First-principles data

Calculations on a boron–yttrium defect pair (B_{Si}–Y_{Hf}) in HfSiO₄ (space group I4₁/amd, tetragonal) (charge -1, spin 1/2, about Cs symmetry, nucleus: Hf with 8 O at 2.10 to 2.26 Å, 4.19 Å from the atom with the most spin) with PBEsol on HSE06 geometries (remark: the isotropic part lacks core polarization) yield an isotropic ¹⁷⁷Hf hyperfine coupling a of 21.0 MHz and an axial ¹⁷⁷Hf hyperfine coupling b (A∥ = a + 2b) of 4.82 MHz. Calculations on C on O's site next to Ta on Hf's site in monoclinic HfO2 (space group P21/c) (charge +2, spin 1/2, on the O site with 3 Hf at a mean 2.08 Å, about C1 symmetry, nucleus: Hf with 7 O at 2.03 to 2.24 Å, 3.11 Å from the atom with the most spin) with PBEsol on HSE06 geometries (remark: hardly checked against measurements for such a metal; the isotropic part lacks core polarization) yield an isotropic ¹⁷⁷Hf hyperfine coupling a of 30.7 MHz and an axial ¹⁷⁷Hf hyperfine coupling b (A∥ = a + 2b) of 2.21 MHz. Calculations on W on Hf's site next to interstitial H in HfZrO4 (space group Pc) (polar orthorhombic phase, Hf and Zr in alternate (001) planes, charge +1, spin 1, about C1 symmetry, nucleus: Hf with 7 O at 2.04 to 2.24 Å, 3.42 Å from the atom with the most spin) with HSE (remark: hardly checked against measurements for such a metal; the isotropic part lacks core polarization) yield an isotropic ¹⁷⁷Hf hyperfine coupling a of 9.15 MHz and an axial ¹⁷⁷Hf hyperfine coupling b (A∥ = a + 2b) of 0.41 MHz.